We ran r2SCAN+rVV10 on I-covered Al(110) at a coverage of 4.4 I atoms/nm², starting from the clean surface (0.90 nm² supercell) (remark: from a provisional projection) and found that its mean I-Al ICOHP for added I bonded to 2 Al is -3.07 eV and its average covalent bond order ICOBI between I and Al for newly added I bonded to 2 Al is 0.53.